r2SCAN+rVV10 predicts that non-crystalline Ge30Se34Te36 (remark: a learned potential made the glass) has an optical dielectric constant of 10.4 and a static relative permittivity of 17.5. r2SCAN+rVV10 predicts that non-crystalline Si0.72Ca0.17Mg0.11OxNy (N/(N+O) = 0.59) (remark: a learned potential made the glass) has an optical dielectric constant of 3.43 and a static relative permittivity of 9.70. r2SCAN+rVV10 gives non-crystalline HfO2-Al2O3-SiO2-ZrO2 (12.4 mol% Al2O3, 9 mol% SiO2 and 9 mol% ZrO2, balance HfO2) (remark: a learned potential made the glass) an optical dielectric constant of 3.86 and a static relative permittivity of 15.8. r2SCAN+rVV10 gives an amorphous solid of 4.7% H, 51.9% N, 43.4% Si by atoms, at 2.8 g/cm³ (remark: a learned potential made the glass) an optical dielectric constant of 4.58 and a static relative permittivity of 9.02. r2SCAN+rVV10 predicts that non-crystalline SiO2-B2O3-P2O5 (20.3 mol% B2O3 and 6.3 mol% P2O5, balance SiO2) (remark: a learned potential made the glass; the cells have voids) has an optical dielectric constant of 2.17 and a static relative permittivity of 3.89. r2SCAN+rVV10 predicts that amorphous Sn71Mg29 oxide (remark: a learned potential made the glass) has an optical dielectric constant of 3.96 and a static relative permittivity of 13.4. r2SCAN+rVV10 gives non-crystalline As17Ge19S33Se31 (remark: a learned potential made the glass) an optical dielectric constant of 5.75 and a static relative permittivity of 8.79. r2SCAN+rVV10 gives amorphous Ti63Nb24La13 oxide (remark: a learned potential made the glass) an optical dielectric constant of 5.03 and a static relative permittivity of 27.5. r2SCAN+rVV10 predicts that non-crystalline Si0.55B0.45OxNy (N/(N+O) = 0.37) (remark: a learned potential made the glass) has an optical dielectric constant of 2.74 and a static relative permittivity of 4.85. r2SCAN+rVV10 predicts that amorphous Hf79Al15La6 oxide (remark: a learned potential made the glass) has an optical dielectric constant of 4.16 and a static relative permittivity of 19.0. r2SCAN+rVV10 gives amorphous Al53Si28Li11Sr8 oxide (remark: a learned potential made the glass) an optical dielectric constant of 2.55 and a static relative permittivity of 7.54. r2SCAN+rVV10 gives amorphous Ta89Al6Zr5 oxide (remark: a learned potential made the glass) an optical dielectric constant of 4.27 and a static relative permittivity of 21.0. r2SCAN+rVV10 gives non-crystalline Si0.68Al0.26B0.06OxNy (N/(N+O) = 0.18) (remark: a learned potential made the glass) an optical dielectric constant of 2.63 and a static relative permittivity of 5.85. r2SCAN+rVV10 gives non-crystalline SiO2-CaO-La2O3 (29.8 mol% CaO and 10.5 mol% La2O3, balance SiO2) (remark: a learned potential made the glass) an optical dielectric constant of 2.90 and a static relative permittivity of 10.1. r2SCAN+rVV10 gives non-crystalline In2O3-SiO2 (46.2 mol% SiO2, balance In2O3) (remark: a learned potential made the glass) an optical dielectric constant of 3.63 and a static relative permittivity of 12.5. r2SCAN+rVV10 gives non-crystalline Nb2O5-SiO2-La2O3 (38.7 mol% SiO2 and 10.5 mol% La2O3, balance Nb2O5) (remark: a learned potential made the glass) an optical dielectric constant of 3.81 and a static relative permittivity of 16.7.